Calculated properties

## CaRh2In3 (Cmcm)
r2SCAN results
interband contribution to ε_2 at 3 eV: 9.0
interband contribution to ε_2 at 5 eV: 7.0

## HoRu2P2 (I4/mmm)
r2SCAN results
average Bader volume per Ho atom: 14.9 Å3
average Bader volume per Ru atom: 15.9 Å3
average Bader volume per P atom: 15.1 Å3

## BaSrSn2Sb (Imm2)
r2SCAN+rVV10 results
interband ε_2 averaged over 800–2500 nm: 9.9

## ScNi4As2 (P42/mnm)
r2SCAN results
interband contribution to ε_2 at 0.5 eV: 104
interband contribution to ε_2 at 0.75 eV: 57
interband contribution to ε_2 at 1 eV: 32
interband contribution to ε_2 at 1.25 eV: 24
interband contribution to ε_2 at 1.5 eV: 20
interband contribution to ε_2 at 2 eV: 13

## VFe2Ni (R-3m)
r2SCAN results
average Bader volume per V atom: 9.9 Å3
average Bader volume per Fe atom: 12.3 Å3
average Bader volume per Ni atom: 12.3 Å3

## Zr2Nb3Ga4 (P21/c)
r2SCAN results
shear modulus: 88.4 GPa
modulus of elasticity in tension: 222 GPa
ν: 0.25
mass density: 7.64 g/cm^3
B: 150 GPa
elastic anisotropy index Aᵁ: 0.06

## Ca2MgSbN (P4/mmm)
r2SCAN results
average net Bader charge per Ca atom: 1.39 e
average net Bader charge per Mg atom: 1.60 e
average net Bader charge per Sb atom: -2.14 e
average net Bader charge per N atom: -2.24 e

## Zn6VO4(PO4)3 (P1)
r2SCAN results
m_e*: 11.00 m0